Formula & System & Functional & Remark & ⁷¹Ga nuclear quadrupole coupling constant C_Q (mean absolute value, 16 sites with Ga in that position) [MHz] & Minimum absolute ⁷¹Ga quadrupolar coupling constant C_Q among 16 sites where that atom is Ga [MHz] & Maximum absolute ⁷¹Ga quadrupolar coupling constant C_Q among 16 sites where that atom is Ga [MHz] & 1σ spread of the ⁷¹Ga NQCC (C_Q, absolute value) across 16 Ga-occupied sites [MHz] & Site-averaged size of the nuclear quadrupole coupling constant C_Q of ⁷¹Ga over 7 sites with 3 O and 1 H neighbors [MHz] & Site-averaged size of the nuclear quadrupole coupling constant C_Q of ⁷¹Ga over 7 sites with 4 O and 1 H neighbors [MHz] \\
\hline
am-Ga$_{2}$O$_{3}$ & nearest metal to an H on metal at an O vacancy holding two H (charge 0) & HSE06 on r2SCAN geometries & such values missed their lab check; a learned potential made the glass & 22.3 & 4.6 & 41.2 & 10.6 & 22.6 & 24.2 \\